Calculated properties

crystal	system	theory	remark	result
a-Ga2O3	Ga atom (bonded to 4 O; 3.85 Å from the defect) at an O vacancy (charge +2; the missing O was bonded to 3 Ga; nearest metals Ga at 1.9 Å, Ga at 2.4 Å, Ga at 2.7 Å, Ga at 3.0 Å and Ga at 3.2 Å)	LAK on r2SCAN geometries	such values missed their lab check; a learned potential made the glass	⁷¹Ga quadrupolar coupling constant C_Q 14.4 MHz
amorphous In-Ga-Zn oxide (In:Ga:Zn = 10:1:1)	Ga atom (with a share of the trapped electrons; neighbours O at 1.88, 1.89 and 1.89 Å; nearest metal In at 2.75 Å; 1.5 Å from the defect) at an O vacancy (charge 0; the missing O was bonded to 2 In and 1 Ga; nearest metals Ga at 1.5 Å, In at 1.6 Å, In at 2.3 Å, In at 3.2 Å and In at 3.5 Å)	HSE06 on r2SCAN geometries	such values missed their lab check; a learned potential made the glass	⁷¹Ga quadrupolar coupling constant C_Q -8.7 MHz; electric-field-gradient (EFG) asymmetry η 0.70
amorphous indium-gallium oxide (1:5 In:Ga)	Ga atom (bonded to 4 O at 1.81 to 1.88 Å) (the higher in coupling of 2 such), defect-free quenched configuration #6	HSE06 on r2SCAN geometries	such values missed their lab check; a learned potential made the glass	⁷¹Ga quadrupolar coupling constant C_Q 23.2 MHz
amorphous indium-gallium oxide (1:1 In:Ga)	Ga atom (bonded to 4 O at 1.77 to 1.88 Å), defect-free quenched configuration #8	r²SCAN	such values missed their lab check; a learned potential made the glass; the sign means little, as η is near 1	⁷¹Ga quadrupolar coupling constant C_Q 17.4 MHz; electric-field-gradient (EFG) asymmetry η 0.92